Computed values

WScB3 (space group Cmcm) by r2SCAN → ΔEf -0.73 eV per atom
VTaO5 (space group Pnma), (100) slab by the study of adsorption in HSE06+D4 (starting from r2SCAN's structures) → adsorption energy of hydrogen from HSE06 with the D4 dispersion correction -0.50 eV
CdInSbTe (space group Pmn21) by r2SCAN+rVV10 → ΔEf -0.34 eV per atom
MoRe2Al (space group Fm-3m) by r2SCAN → K0 288 GPa
NiY3Sb3 (space group P4/nmm) by r2SCAN → atomic volume 26.1 A^3/atom
InBa3N3 (space group P63/m) by r2SCAN → net magnetic moment μ 0.00 μ_B/atom
NbLa3O7 (space group Pnma) by HSE06 → ΔEf -3.42 eV per atom
AlNiPt2 (space group I4/mmm), (112) slab by r2SCAN+rVV10 → surface energy per unit area 2.02 J m-2
molybdenum tetraboride (space group P63/mmc) by r2SCAN → atomic volume 8.2 A^3/atom
Nb3Ta5C4 (space group Pm) by r2SCAN → shear modulus G 149 GPa, elastic modulus (E) 376 GPa
CoFeTaTiAs2 (space group P21/m), (100) slab by r2SCAN → work function 4.27 eV
KSi3As3 (space group Pbam) by r2SCAN → ΔEf -0.34 eV per atom